Calculations on the V_N-V_B associate in zinc-blende boron nitride (charge +2, spin 1, about C3v symmetry, nucleus: B with 4 N at 1.56 to 1.57 Å, 2.9 Å from the atom with the most spin, mean of 3 alike) with PBEsol on HSE06 geometries yield an isotropic ¹¹B hyperfine coupling constant of -0.93 MHz, a b(¹¹B) (A∥ = a + 2b) of 0.34 MHz, an e²qQ/h for ¹¹B of 0.08 MHz and an atomic spin population (Voronoi partitioning) of -0.001 electrons.